First-principles data

PbZrO3 [Pbam] | DD-r²SCANH with spin-orbit coupling | computed VBM–CBM gap: 4.08 eV
Cs$_{2}$MgGeBr$_{6}$ [P6$_{3}$mc] | r²SCAN+rVV10 | volume per atom: 32.9 Å³/atom
HfCuSiAs [P4/nmm] | isotropic Eliashberg theory in PBEsol | superconducting critical temperature T$_{c}$ from the isotropic Eliashberg equations: 0.0 K
MoTe$_{4}$Br [P$\bar{1}$] | r2SCAN | electronic contribution to the dielectric constant: 10.25